crystal	symmetry	theory	result
Mn5Al2	R-3m	SevenNet-0 (machine-learned potential)	bulk elastic modulus 122 GPa
PbSi4C3Ge2	Imm2	r2SCAN+rVV10	volume per atom 16.1 Å³/atom